DFT results

At the transition-state theory on optB88-vdW//r2SCAN+rVV10 (no better than guessing on published processes) level, the initial uptake of HfCl4 after the inhibitor butylphosphonic acid (100 Pa; a layer with a one-molecule gap in each cell wherever it stays) on bare Cu(111) surface relative to amorphous HfO2 with 6.7 OH nm⁻² (gas-phase precursor at a pressure of 10 Pa) (remark: r2SCAN+rVV10 missed its lab check on sticking probabilities; first steps on ideal surfaces, not a film's selectivity; one patch of a glass that a learned potential made; this approach missed its lab check on selectivity; uptake on Cu(111) is rough; uptake on HfO2 may be too high) shows a log10 of the uptake rate ratio of Cu(111) to HfO2 at 150 °C of -10.4, a log10 of the uptake rate ratio of Cu(111) to HfO2 at 250 °C of -9.2 and a log10 of the uptake rate ratio of Cu(111) to HfO2 at 350 °C of -8.5.